Task: estimate the r²SCAN result for rhombohedral CuIn7Nb8F48 (R-3, #148).
Answer: net spin moment 0.0 μB/atom

Task: estimate the r²SCAN+rVV10 result for orthorhombic silver metagermanate (Ag2GeO3) (P212121, #19).
Answer: mean atomic volume 14 Å^3/atom

Task: estimate the r²SCAN+U result for triclinic Nd8Cr7SbO24 (P-1, #2) (remark: 4f moments left out).
Answer: net spin moment 0.1 μB/atom

Q: What does r²SCAN give for ternary skutterudite Rh2Ge3S3 (31-42)?
A: The surface energy γ is 1.2 J/m^2.

Task: estimate the r²SCAN result for Zr7Ta8WC16 (P-1).
Answer: mean atomic volume 12 Å^3/atom

Task: estimate the r²SCAN result for a H interstitial (H_i) in orthorhombic U3Ni4Si4 (Immm, #71).
Answer: H binding energy (one added atom) 0.68 eV, lattice volume expansion due to a single hydrogen interstitial 0.9 Å³ and ΔM_tot of the cell on adding one H atom -0.08 Bohr magnetons

Task: estimate the G0W0@r²SCAN result for orthorhombic HoClF2 (Pnma, #62) (remark: 4f levels left out).
Answer: calculated electronic energy gap Eg in the G0W0 approximation 8.73 eV

Q: What does GGA-PBEsol give for orthorhombic Y2Cu2Zn (Immm, #71)?
A: The rigidity modulus is 24 GPa and the E is 66 GPa.